Simulation summary

* Hf0.5Zr0.5O2 with the monoclinic P21/c structure and 3.12% cationic substitution by Ti, stress-free, one quasi-random Zr16Hf15TiO64 cell: r²SCAN+rVV10 effective number of nearest neighbors of O 3.4, average length of bonds to O 2.130 Å